O$_8$SnTi$_3$ (space group Pm) by B3LYP → computed least direct gap 4.35 eV, computed band gap with spin-orbit coupling 4.35 eV, density 4.40 g/cm³, energy above competing phases 104 meV/atom
Si$_2$Zn (space group P6$_3$/mmc) by r2SCAN+D4 → net magnetic moment 0.00 μB/atom
ordered Hf$_{0.5}$Zr$_{0.5}$O$_2$ (space group Pmma) by HSE06 → computed band gap 5.66 eV
CdBeS2 (space group I-42d), (110) surface by r2SCAN+rVV10 → surface energy 0.69 J/m2